Simulation summary

DFT (r2SCAN) predicts that ScNbAs (Fmmm) has a volume of 18.4 Å³ per atom.
HSE12+SOC predicts that a (010) film of Pb3Sn2Se5 (about 9 Å thick ({100} on the underlying cubic axes)) has a theoretical band gap of 0.41 eV.
SCAN+rVV10 predicts that a neutral native Rh interstitial (Rh_i) in tetragonal LaRhC2 (P41, #76) (32 atoms per supercell, pure elements as reference) (remark: doubtful: it includes the strain energy of another functional's geometry) has a formation energy of 1.60 eV.
r2SCAN+D3(BJ)-ATM predicts that a neutral La antisite on the Pt site (La_Pt) in hexagonal SrLaPt2P2 (P63/mmc, #194) (48 atoms per supercell, pure elements as reference) has a formation energy of 2.49 eV.
DFT (LDA) predicts that a Li dopant on a Pd site (Li_Pd) in cubic PdSe2 (palladium diselenide) (Pa-3, #205) (substituted fraction x = 1/8) has a density of states within about 0.4 eV of the Fermi level of 0.545 states/eV per atom.
hybrid DFT (HSE06) predicts that a film, in (010) orientation, of Ta3Al (thickness: approx. 10 Å, indexing: ordered cell, substitution: Si for outermost Al) has a density of states within about 0.2 eV of the Fermi level of 0.515 states/eV per atom.
r2SCAN+D3(BJ) gives Ni5AsTe2 (Fmmm) a lattice constant a of 5.250 Å, a lattice constant b of 5.256 Å, a lattice constant c of 18.46 Å, a density of 8.132 g/cm³ and a mean distance to the nearest neighbour of 2.462 Å.
DFT (r2SCAN) gives trigonal La6TiNbBi10 (P-31m, #162) a density of states within about 0.4 eV of the Fermi level of 0.504 states/eV per atom and an energy of mixing from La3TiBi5 and La3NbBi5 in the P63/mcm structure of -2.078 meV/atom.
DFT (PBEsol) gives a (100)-oriented tetragonal NpOS surface (P4/nmm, #129) (7.5 Å thick layer) (remark: doubtful) a work function of 4.38 eV.
DFT (r2SCAN) gives the (10-10) surface of Ca6NiAs2 (P-62m) (13.6 Å film) a mean distance to the nearest neighbour of 2.959 Å, a distance between the film's outermost nuclei of 12.33 Å and a shortest distance between two atoms of 2.874 Å.
r2SCAN+rVV10 gives the (010) surface of Tl4InI5 (Immm) (10.3 Å film) an ionization potential of 5.16 eV.
DFT (LDA) predicts that a neutral Se monovacancy (V_Se) (next to 2 Ti and 1 Zr) in monoclinic ZrTiSe4 (C2/m, #12) (36 atoms/cell) has a density of states within about 0.4 eV of the Fermi level of 0.413 states/eV per atom.
vdW-DF2 gives a (11-20)-oriented C40 titanium disilicide surface (8.6 Å thick layer) (remark: doubtful: it includes the strain energy of another functional's geometry) a surface energy of 1.42 J/m².
hybrid DFT (HSE06) gives a sheet of Ge2SeTe (R3m) (2 layers) (remark: doubtful: the run may have ended in a false, metastable or unconverged electronic or spin state) a theoretical band gap of 0.00 eV.
Stillinger-Weber (force field) predicts that rhombohedral Cd2Hg3S2Te3 (R3m, #160) has an elastic constant C44 of 17.78 GPa, a Poisson's ratio (Hill average) of 0.324, a longitudinal speed of sound in a polycrystal of 3.227 km/s, a transverse speed of sound in a polycrystal of 1.647 km/s and an elastic Debye temperature of 176.9 K.
LDA+SOC predicts that the (001) surface of FePt2 (I4/mmm) (5.7 Å film) has a density of states within about 0.2 eV of the Fermi level of 1.105 states/eV per atom, a largest spin moment on one atom of 2.794 μB and a largest orbital moment on one atom, in size of 0.057 μB.
r2SCAN+rVV10 gives a Si dopant on a Ga site (Si_Ga) (4-fold site) in monoclinic Ga4VO8 (C2/m, #12) (substituted fraction x = 1/8) a theoretical widest gap near the Fermi level of 1.531 eV and a theoretical gap between filled and empty levels of 0.494 eV.
DFT (PBEsol) gives a (101)-oriented tetragonal SrRhGa surface (P4/nmm, #129) (7.5 Å thick layer) a density of states within about 0.2 eV of the Fermi level of 0.725 states/eV per atom.
HISS gives a Rh dopant on a Mo site (Rh_Mo) in 3R-molybdenum disulfide (R3m, #160) (7.69% Rh-doped) a theoretical widest gap near the Fermi level of 1.141 eV, a theoretical gap between filled and empty levels of 1.141 eV, a net spin moment of the cell of 3 μB and a largest spin moment on one atom of 0.456 μB.
hybrid DFT (HSE06) predicts that a Sb dopant on a Te site (Sb_Te) in cubic CsRbHgTe (F-43m, #216) (substituted fraction x = 1/8) has a theoretical widest gap near the Fermi level of 0.982 eV and a net spin moment of the cell of 1 μB.
hybrid DFT (HSE06) gives monoclinic MgGa2Se3Te (C2, #5) a mean distance from Mg to its 4 nearest neighbours of 2.645 Å.
hybrid DFT (HSE06) gives tetragonal VGa3 (I4/mmm, #139) a density of states within about 0.4 eV of the Fermi level of 0.152 states/eV per atom.
MACE-MPA-0 (machine-learned potential) gives tetragonal LaNi2BiSb (P4/nmm, #129) (remark: without LO-TO splitting) a highest zone-center phonon frequency of 218 cm⁻¹.
PET-OMAD-S (machine-learned potential) gives a (11-20)-oriented trigonal SrCaAg2As2 surface (P-3m1, #164) (6.7 Å thick layer) a surface energy of 0.89 J/m².